crystal; case; functional; remark; result
decomposition of CH3OH* to CH2OH* + H* over Rh(111) in the presence of coadsorbed cyclopentadienyl (Cp) at 1.9 nm⁻²; surface cell area 1.57 nm²; optB88-vdW//rev-vdW-DF2; "the same calculation in rev-vdW-DF2 missed its lab check on clean surfaces' barriers; any barrier to entering the layer is left out"; energy of the transition state relative to the gas-phase reactant 0.15 eV
the reaction H2O* → OH* + H* on Ru(0001) precovered with 6.9 CH3 per nm²; 1.02 nm² cell; optB88-vdW//rev-vdW-DF2; "the same calculation in rev-vdW-DF2 missed its lab check on clean surfaces' barriers; any barrier to entering the layer is left out"; energy of the transition state relative to the gas-phase reactant 0.17 eV
splitting of surface-bound SiH3N(CH3)2 into surface-bound SiH2N(CH3)2 and H on the Co/Si-terminated (100) face of CoSi already carrying 3.4 CH2CHCH2 adsorbates per square nanometer; surface cell area 1.17 nm²; r2SCAN+rVV10//rev-vdW-DF2; "the same calculation in rev-vdW-DF2 missed its lab check on clean surfaces' barriers; the barrier may be too high, as the path starts above the reactants' lowest state; the layer rearranges into a higher form than its reference, and a lower one may exist; the slab's lower magnetic state isn't used"; "energy of the transition state relative to the gas-phase reactant -0.75 eV; energy of the transition state less that on the clean surface, both relative to the gas 1.50 eV"
reaction Mo((CH3)3CN)2(N(CH3)2)2* → Mo(CH3C(CH2)(CH3)N)((CH3)3CN)(N(CH3)2)2* + H* on Mo(110) precovered with 5.7 CH3 per nm²; surface cell area 1.75 nm²; RPBE//rev-vdW-DF2; getting through the layer probably has a higher barrier; energy of the transition state relative to the gas-phase reactant 5.45 eV